Crystal; Theory; Remark; Result
cubic SiGe (110)/tetragonal Ga2AsP (100) [zincblende (110)] stack; HSE06; not checked against measurements; "E_v(SiGe) - E_v(Ga2AsP) 0.49 eV; E_c(SiGe) - E_c(Ga2AsP) -0.25 eV"
P212121 BaSiO3(001) on I-42d CaGeN2(101); r2SCAN+rVV10 with HSE06 band edges; -; "E_v(BaSiO3) - E_v(CaGeN2) -2.44 eV; E_c(BaSiO3) - E_c(CaGeN2) 0.01 eV"